[r2SCAN meta-GGA] LaYAl2O6 (space group Imm2): energy of mixing from LaAlO3 and YAlO3 in the Imma structure = 16.46 meV/atom